First-principles data

[r2SCAN+SOC] Ag1 Mg6 Rh1 (space group I4/mmm), (100)-oriented surface, 9.1 Å thin film: near-Fermi-level density of states (DOS, window half-width ≈ 0.2 eV) = 0.441 states/eV per atom
[r2SCAN] In1 Pd2 Zn1 (space group P4/mmm), Cd substituting for In (CdIn), substituted fraction x = 1/8: near-Fermi-level density of states (DOS, window half-width ≈ 0.4 eV) = 0.358 states/eV per atom
[HISS] Cu1 Ga1 Sr2 (space group R3m), (11-20)-oriented surface, 4.3 Å thin film: near-Fermi-level density of states (DOS, window half-width ≈ 0.2 eV) = 0.839 states/eV per atom
[r2SCAN] CsPtF6 (space group R-3m), (11-20) surface, 8.0 Å film: near-Fermi-level density of states (DOS, window half-width ≈ 0.2 eV) = 1.786 states/eV per atom